Computed values

1. SiO2(101) (α-cristobalite, 4.9 single silanols/nm²), band of the O-H stretch of hydrogen-bonded OH bonded to Si (the higher in wavenumber of 2 such; one mode per cell) at the reacting site after the step O-SiH3* + H2O → O-SiH2(OH)* + H2 (earlier: SiH3(NiPr2) binds at O-H and loses NiPr2 as HNiPr2), 1.6 nm² surface cell: r²SCAN+rVV10 (remark: the product may have lower forms) average bond length for the stretching mode 0.973 Å, Cartesian harmonic force constant k coupling the two atoms along their bond 44.2 eV/Å², H···O hydrogen-bond length 1.94 Å
2. Si(100)-(2×1), with one H on each dimer atom, band of the antisymmetric Mo-Cl stretch of Cl bonded to Mo (the lower in wavenumber of 2 such; one mode per cell) at the reacting site after the step Si-H* + MoCl5 → Si-MoCl4* + HCl, 1.2 nm² cell: rev-vdW-DF2 (remark: the product may have lower forms) average bond length for the stretching mode 2.324 Å